Relaxed structures from a DFT study of B on Ga's site next to Sc on Ga's site in GaN (P63mc)

They can include metastable forms, forms that only their symmetry keeps from distorting, and reference structures, such as a clean host or a free molecule. Many lattices were held, and may come from another functional. Learned potentials proposed many of the starting structures, and made any amorphous part.

A supercell with the defect (1 B, 34 Ga, 36 N and 1 Sc atoms), relaxed in r2SCAN:
72
Lattice="-7.9599 2.7574 5.1846 7.9599 -2.7574 5.1846 4.7759 8.2721 5.1846" pbc="T T T"
N 0.232 1.729 2.027
Ga -1.503 0.907 2.591
B 1.596 1.009 2.604
N 1.593 1.06 4.213
N -1.581 0.915 4.539
N 4.771 0.914 4.541
N -0.016 3.709 4.54
N 3.189 3.704 4.54
N 6.425 -1.827 4.552
N -3.209 3.689 4.552
Ga 0.022 1.861 5.105
Ga 3.168 1.858 5.106
Ga 4.828 -0.927 5.189
Ga -3.169 1.843 5.175
Ga 6.365 1.829 5.18
Ga -1.612 4.603 5.185
Ga 1.59 4.6 5.189
Ga 4.78 4.603 5.187
Ga 3.19 7.356 5.173
N 4.835 -0.927 7.15
N -3.162 1.843 7.125
N 0.024 1.833 7.076
N 3.18 1.834 7.08
N 6.389 1.811 7.139
N -1.645 4.585 7.142
N 1.578 4.595 7.146
N 4.788 4.618 7.141
N 7.939 4.637 7.137
N -0.01 7.355 7.144
N 3.176 7.356 7.123
N -5.004 4.485 7.212
N 6.371 7.614 7.259
Ga -1.565 0.931 7.769
Ga 1.6 0.918 7.769
Ga 4.773 0.923 7.769
Ga 7.998 0.881 7.776
Ga -3.263 3.667 7.777
Ga -0.023 3.663 7.768
Ga 3.183 3.673 7.772
Ga 6.374 3.673 7.778
Ga 9.54 3.697 7.777
Ga -4.83 6.398 7.776
Ga -1.607 6.428 7.777
Ga 1.588 6.44 7.779
Ga 4.782 6.484 7.763
Ga 7.964 6.494 7.763
Ga 0.018 9.2 7.792
N 1.598 0.919 9.699
N 3.165 3.639 9.737
N -0.005 3.653 9.735
N 6.364 3.685 9.733
N 9.562 3.669 9.728
N -1.598 6.428 9.731
N 1.565 6.438 9.732
N 4.684 6.384 9.702
N 8.064 6.392 9.703
N -3.159 9.204 9.758
N -0.006 9.209 9.758
Sc 6.373 7.412 10.242
Ga 0.059 1.819 10.416
Ga 3.14 1.811 10.416
Ga 1.581 4.595 10.358
Ga 4.747 4.574 10.366
Ga 7.973 4.584 10.37
Ga 3.153 7.346 10.376
Ga -0.019 7.362 10.37
Ga -1.586 10.162 10.432
N 1.58 4.615 12.312
N 4.741 4.564 12.327
N 6.38 7.349 12.334
N 3.188 7.355 12.333
Ga 4.786 6.424 12.976

A supercell with the defect (1 B, 34 Ga, 36 N and 1 Sc atoms), relaxed in HSE06:
72
Lattice="-7.9599 2.7574 5.1846 7.9599 -2.7574 5.1846 4.7759 8.2721 5.1846" pbc="T T T"
N 0.232 1.728 2.027
Ga -1.504 0.906 2.592
B 1.596 1.004 2.602
N 1.593 1.058 4.215
N -1.581 0.916 4.54
N 4.771 0.914 4.541
N -0.015 3.709 4.54
N 3.189 3.705 4.541
N 6.424 -1.827 4.553
N -3.209 3.689 4.553
Ga 0.021 1.862 5.102
Ga 3.169 1.86 5.103
Ga 4.829 -0.928 5.189
Ga -3.17 1.843 5.175
Ga 6.365 1.829 5.18
Ga -1.612 4.604 5.183
Ga 1.59 4.6 5.188
Ga 4.781 4.604 5.186
Ga 3.19 7.356 5.174
N -3.162 1.843 7.126
N 0.024 1.832 7.077
N 3.18 1.834 7.08
N 6.39 1.812 7.14
N -1.645 4.585 7.143
N 1.578 4.595 7.146
N 4.788 4.618 7.141
N 7.939 4.637 7.138
N -0.01 7.354 7.145
N 3.175 7.356 7.124
N 4.835 -0.926 7.15
N -5.004 4.485 7.213
N 6.371 7.616 7.26
Ga -1.565 0.93 7.768
Ga 1.6 0.919 7.769
Ga 4.774 0.923 7.768
Ga 8 0.881 7.776
Ga -3.263 3.666 7.776
Ga -0.022 3.662 7.767
Ga 3.183 3.674 7.771
Ga 6.374 3.674 7.778
Ga 9.54 3.697 7.777
Ga -4.831 6.398 7.776
Ga -1.608 6.428 7.776
Ga 1.587 6.439 7.779
Ga 4.779 6.484 7.763
Ga 7.966 6.494 7.763
Ga 0.017 9.199 7.792
N 1.598 0.92 9.699
N 3.164 3.639 9.738
N -0.005 3.654 9.735
N 6.364 3.685 9.734
N 9.563 3.67 9.729
N -1.598 6.429 9.732
N 1.564 6.437 9.733
N 4.683 6.384 9.703
N 8.064 6.392 9.704
N -3.159 9.204 9.759
N -0.006 9.209 9.76
Sc 6.373 7.41 10.241
Ga 0.06 1.819 10.414
Ga 3.139 1.81 10.414
Ga 1.581 4.595 10.358
Ga 4.746 4.573 10.366
Ga 7.974 4.584 10.37
Ga 3.152 7.346 10.375
Ga -0.019 7.362 10.37
Ga -1.586 10.163 10.429
N 1.58 4.615 12.313
N 4.741 4.564 12.328
N 6.38 7.35 12.336
N 3.188 7.355 12.334
Ga 4.785 6.424 12.975

A supercell with the defect (1 B, 34 Ga, 36 N and 1 Sc atoms), relaxed in PBEsol:
72
Lattice="-7.9599 2.7574 5.1846 7.9599 -2.7574 5.1846 4.7759 8.2721 5.1846" pbc="T T T"
N 0.235 1.726 2.026
Ga -1.503 0.908 2.591
B 1.596 1.001 2.598
N 1.592 1.055 4.21
N -1.582 0.916 4.539
N 4.771 0.914 4.54
N -0.015 3.707 4.539
N 3.189 3.702 4.54
N 6.423 -1.827 4.552
N -3.209 3.689 4.552
Ga 0.023 1.858 5.104
Ga 3.166 1.855 5.105
Ga 4.826 -0.927 5.189
Ga -3.17 1.843 5.175
Ga 6.365 1.829 5.181
Ga -1.612 4.602 5.184
Ga 1.59 4.598 5.189
Ga 4.78 4.603 5.187
Ga 3.189 7.356 5.174
N 4.835 -0.926 7.15
N -3.163 1.843 7.125
N 0.024 1.832 7.076
N 3.181 1.836 7.079
N 6.39 1.811 7.139
N -1.645 4.585 7.142
N 1.578 4.594 7.145
N 4.789 4.62 7.142
N 7.938 4.639 7.138
N -0.009 7.354 7.145
N 3.176 7.355 7.123
N -5.007 4.483 7.212
N 6.372 7.626 7.258
Ga -1.566 0.931 7.769
Ga 1.6 0.92 7.767
Ga 4.773 0.923 7.769
Ga 7.999 0.879 7.775
Ga -3.264 3.668 7.776
Ga -0.023 3.662 7.768
Ga 3.184 3.675 7.772
Ga 6.375 3.674 7.779
Ga 9.539 3.698 7.778
Ga -4.83 6.396 7.776
Ga -1.607 6.428 7.777
Ga 1.589 6.44 7.78
Ga 4.784 6.487 7.764
Ga 7.963 6.497 7.765
Ga 0.018 9.199 7.792
N 1.598 0.921 9.697
N 3.166 3.64 9.737
N -0.005 3.654 9.734
N 6.364 3.684 9.734
N 9.562 3.668 9.729
N -1.598 6.429 9.731
N 1.565 6.438 9.732
N 4.686 6.385 9.704
N 8.061 6.392 9.705
N -3.16 9.204 9.758
N -0.006 9.209 9.759
Sc 6.374 7.412 10.247
Ga 0.058 1.819 10.416
Ga 3.14 1.811 10.416
Ga 1.581 4.595 10.358
Ga 4.748 4.574 10.367
Ga 7.973 4.584 10.371
Ga 3.154 7.347 10.376
Ga -0.019 7.362 10.371
Ga -1.586 10.163 10.43
N 1.579 4.615 12.312
N 4.741 4.564 12.327
N 6.38 7.349 12.334
N 3.188 7.355 12.334
Ga 4.786 6.424 12.976

A supercell with the defect (1 B, 34 Ga, 36 N and 1 Sc atoms), relaxed in RPBE:
72
Lattice="-7.9599 2.7574 5.1846 7.9599 -2.7574 5.1846 4.7759 8.2721 5.1846" pbc="T T T"
N 0.241 1.722 2.028
Ga -1.499 0.908 2.59
B 1.595 0.998 2.599
N 1.592 1.052 4.206
N -1.581 0.915 4.539
N 4.77 0.913 4.54
N -0.016 3.708 4.539
N 3.189 3.703 4.54
N 6.424 -1.826 4.552
N -3.21 3.69 4.552
Ga 0.025 1.857 5.103
Ga 3.164 1.855 5.104
Ga 4.826 -0.927 5.19
Ga -3.169 1.843 5.174
Ga 6.364 1.829 5.18
Ga -1.613 4.602 5.184
Ga 1.589 4.598 5.189
Ga 4.78 4.603 5.187
Ga 3.189 7.356 5.172
N -3.162 1.843 7.125
N 0.025 1.831 7.073
N 3.181 1.835 7.077
N 6.391 1.81 7.14
N -1.647 4.584 7.143
N 1.577 4.594 7.147
N 4.79 4.621 7.143
N 7.937 4.642 7.139
N -0.01 7.355 7.146
N 3.176 7.355 7.122
N 4.837 -0.927 7.151
N -5.013 4.479 7.213
N 6.372 7.634 7.263
Ga -1.565 0.931 7.769
Ga 1.601 0.918 7.766
Ga 4.772 0.924 7.769
Ga 7.999 0.876 7.774
Ga -3.267 3.669 7.775
Ga -0.024 3.661 7.768
Ga 3.184 3.675 7.772
Ga 6.375 3.672 7.779
Ga 9.538 3.699 7.777
Ga -4.831 6.394 7.774
Ga -1.607 6.428 7.777
Ga 1.589 6.44 7.779
Ga 4.787 6.488 7.763
Ga 7.96 6.5 7.764
Ga 0.019 9.201 7.792
N 1.598 0.92 9.694
N 3.166 3.639 9.737
N -0.006 3.652 9.734
N 6.364 3.685 9.734
N 9.561 3.669 9.729
N -1.598 6.428 9.732
N 1.565 6.438 9.733
N 4.69 6.386 9.705
N 8.058 6.394 9.707
N -3.157 9.204 9.76
N -0.007 9.21 9.76
Sc 6.373 7.416 10.247
Ga 0.059 1.819 10.418
Ga 3.14 1.81 10.419
Ga 1.581 4.595 10.357
Ga 4.749 4.575 10.367
Ga 7.972 4.585 10.372
Ga 3.155 7.347 10.377
Ga -0.019 7.363 10.37
Ga -1.586 10.164 10.436
N 1.579 4.617 12.311
N 4.74 4.562 12.328
N 6.381 7.348 12.328
N 3.189 7.354 12.335
Ga 4.788 6.423 12.976
